Computed values

the Bethe-Salpeter equation for an X-ray absorption spectrum (on r2SCAN's bands) run on nitrosyl tetrafluoroborate ((NO)(BF4)) (space group Pnma, #62) finished: σ_abs at the first O K-edge XAS peak (BSE) = 10.05 Mb
the Bethe-Salpeter equation for an X-ray absorption spectrum (on r2SCAN's bands) run on nitrosonium hexafluorophosphate ((NO)(PF6)) (space group P1, #1) finished: σ_abs at the first O K-edge XAS peak (BSE) = 9.92 Mb
the Bethe-Salpeter equation for an X-ray absorption spectrum (on r2SCAN's bands) run on AlNOF4 (space group Pc, #7) finished: σ_abs at the first O K-edge XAS peak (BSE) = 9.53 Mb